| Compound | Space group | Theory | Result |
|---|---|---|---|
| Ge₂SeTe | Cm | HSE06 | calculated band gap 0.76 eV |
| GaNbS₂Se₂ | Pm | r²SCAN+D3(BJ) | calculated smallest direct gap 0.205 eV |